derived from the RPA on formation and cohesion (on r²SCAN's orbitals) predicts that alpha-AgGaO2 (R-3m) has a RPA-calculated energy of formation per atom of oxygen of -2.87 eV.

derived from the RPA on formation and cohesion (on r²SCAN's orbitals) predicts that Hf3SiO8 (P-43m) has a RPA-calculated energy of formation per atom of oxygen of -5.33 eV.

derived from the RPA on formation and cohesion (on r²SCAN's orbitals) predicts that BaHf(BO3)2 (R-3c) has a RPA-calculated energy of formation per atom of oxygen of -5.36 eV.

derived from the RPA on formation and cohesion (on r²SCAN's orbitals) predicts that cubic spinel In₂CdO₄ has a RPA-calculated energy of formation per atom of oxygen of -3.00 eV.

derived from the RPA on formation and cohesion (on r²SCAN's orbitals) predicts that cubic double perovskite TaAlSr₂O₆ has a RPA-calculated energy of formation per atom of oxygen of -5.66 eV.

derived from the RPA on formation and cohesion (on r²SCAN's orbitals) predicts that tetragonal HfSrO₃ has a RPA-calculated energy of formation per atom of oxygen of -6.10 eV.

derived from the RPA on formation and cohesion (on r²SCAN's orbitals) predicts that SnPbO₄ (Cmmm) has a RPA-calculated energy of formation per atom of oxygen of -2.15 eV.